monoclinic SnNbS₄ (space group P2/m) / PBEsol (remark: doubtful: it includes the strain energy of another functional's geometry) / E_mix (ref. SnS₂ and NbS₂, both P3̄m1): 78.73 meV atom⁻¹